| Crystal | Symmetry | Functional | Result |
|---|---|---|---|
| SrAlCmO<sub>4</sub> | I4mm, no. 107 | r²SCAN | d<sub>NN</sub>(Al–O) 1.87 Å; Cm–O nearest-neighbor distance 2.39 Å; d<sub>NN</sub>(Sr–O) 2.41 Å |
| SrAg2SnSeS3 | P1 | r2SCAN+rVV10 | d<sub>NN</sub>(Sn–S) 2.40 Å; d<sub>NN</sub>(Ag–S) 2.46 Å; d<sub>NN</sub>(Sn–Se) 2.52 Å; d<sub>NN</sub>(Sr–S) 3.19 Å |
| Rb2MgCdBi2 | P-4m2 | r2SCAN+rVV10 | d<sub>NN</sub>(Cd–Bi) 3.02 Å; d<sub>NN</sub>(Mg–Bi) 3.02 Å; d<sub>NN</sub>(Rb–Bi) 3.71 Å |
| Cs3InO3 | P21/c | r2SCAN+rVV10 | d<sub>NN</sub>(In–O) 2.04 Å; d<sub>NN</sub>(Cs–O) 2.86 Å |
| HfNH | F-43m, no. 216 | r²SCAN | d<sub>NN</sub>(Hf–H) 2.15 Å; d<sub>NN</sub>(Hf–N) 2.15 Å |
| MnAu12In3 | P4/mmm | r²SCAN | first-neighbor distance r(Au–Au) 2.87 Å; d<sub>NN</sub>(Mn–Au) 2.87 Å; d<sub>NN</sub>(Au–In) 2.94 Å |
| C<sub>16</sub>H<sub>13</sub>F<sub>6</sub>N<sub>5</sub>O | P1, no. 1 | r2SCAN+rVV10 | d<sub>NN</sub>(H–N) 1.02 Å; d<sub>NN</sub>(C–H) 1.08 Å; d<sub>NN</sub>(C–O) 1.23 Å; d<sub>NN</sub>(C–N) 1.31 Å; d<sub>NN</sub>(C–F) 1.33 Å; first-neighbor distance r(C–C) 1.38 Å |
| Ti-Fe-Cu-Ga compound TiFeCuGa | F-43m, no. 216 | r²SCAN | d<sub>NN</sub>(Fe–Ga) 2.57 Å; d<sub>NN</sub>(Ti–Cu) 2.57 Å; d<sub>NN</sub>(Ti–Fe) 2.57 Å |
| Sc2Zn6Ge3 | P-62m | r²SCAN | d<sub>NN</sub>(Zn–Ge) 2.40 Å; d<sub>NN</sub>(Sc–Ge) 2.99 Å |
| yttrium gold sulfide (Y<sub>6</sub>Au<sub>2</sub>S) | P2<sub>1</sub>/c, no. 14 | r²SCAN | d<sub>NN</sub>(Y–S) 2.71 Å; d<sub>NN</sub>(Y–Au) 2.93 Å |
| sodium bismuth niobium oxide (NaBi<sub>5</sub>Nb<sub>4</sub>O<sub>18</sub>) | Cm, no. 8 | r²SCAN | d<sub>NN</sub>(Nb–O) 1.85 Å; d<sub>NN</sub>(Bi–O) 2.17 Å; d<sub>NN</sub>(Na–O) 2.42 Å |
| barium calcium iron oxide (Ba<sub>2</sub>CaFeO<sub>6</sub>) | Fm-3m, no. 225 | r2SCAN+U | d<sub>NN</sub>(Fe–O) 1.85 Å; d<sub>NN</sub>(Ca–O) 2.27 Å; d<sub>NN</sub>(Ba–O) 2.92 Å |